First-principles data

r2SCAN+D3(BJ) run on Al2As5Ga6N3 (space group P1, no. 1), O substituting for N (site 2 of 3), 1/6 substitution (remark: doubtful) finished: substitution energy E_sub = -1.92 eV
MACE-MPA-0 (machine-learned potential) run on AlFeRu2 (space group R-3m, no. 166), Hf substituting for Fe, 1/8 substitution finished: substitution energy E_sub = -2.17 eV
DFT-LDA run on CN3Zr4 (space group P4/mmm, no. 123), B substituting for C, 1/4 substitution (remark: doubtful: it includes the strain energy of another functional's geometry) finished: substitution energy E_sub = 0.92 eV
r²SCAN run on In8P5As3 (space group P3m1), Si substituting for P (site 5 of 5), 1 in 15 finished: substitution energy E_sub = 1.86 eV